SrAuGa in #194 by DFT-r2SCAN → energy of formation -0.7 eV per atom
RbAgTe in Pmma by r²SCAN+rVV10 → energy of formation -0.7 eV per atom
Li2HfBr6 in #163 by r²SCAN+rVV10 → energy of formation -1.7 eV per atom
Rb2AuPuO6 in #139 by r²SCAN+U → energy of formation -1.8 eV per atom
Cs4Sb2S5 in #8 by r²SCAN+rVV10 → energy of formation -1.1 eV per atom
ZrNi2Si3 in I4/mmm by DFT-r2SCAN → energy of formation -0.7 eV per atom
C15H10CsNO5 in P21 by r²SCAN+rVV10 → energy of formation -0.4 eV per atom
CsPuVI6 in P312 by r²SCAN+U → energy of formation -1.3 eV per atom
FeNi12In3 in P4/mmm by DFT-r2SCAN → energy of formation -0.1 eV per atom
Hf2TiC2 in #59 by DFT-r2SCAN → energy of formation -0.8 eV per atom
Mg5Zn12Al2 in #12 by DFT-r2SCAN → energy of formation 0.0 eV per atom
Ca3Fe2Si4O14 in C2/c by r²SCAN+U → energy of formation -2.9 eV per atom
Cs3Pu4Br12 in #204 by r²SCAN+U → energy of formation -2.0 eV per atom
LaCeO2S in #156 by DFT-r2SCAN → energy of formation -3.4 eV per atom
Pt5ZnGe in #123 by DFT-r2SCAN → energy of formation -0.4 eV per atom
RbBaNbS4 in #11 by r²SCAN+rVV10 → energy of formation -1.7 eV per atom
TlAtCl4 in Fddd by r²SCAN+rVV10 → energy of formation -0.8 eV per atom
Tl2Mn2VSe4 in #12 by DFT-r2SCAN → energy of formation -0.8 eV per atom
Ca2Sc4P3O2 in I4/mmm by DFT-r2SCAN → energy of formation -2.1 eV per atom
Ni2TeS in I-42d by DFT-r2SCAN → energy of formation -0.3 eV per atom
inverse Heusler Mn2NiIn by DFT-r2SCAN → energy of formation -0.1 eV per atom
FeZn7 in #225 by DFT-r2SCAN → energy of formation 0.0 eV per atom
LiAgGa2Se4 in #82 by DFT-r2SCAN → energy of formation -0.8 eV per atom
Fe5V14O32 in #1 by r²SCAN+U → energy of formation -2.3 eV per atom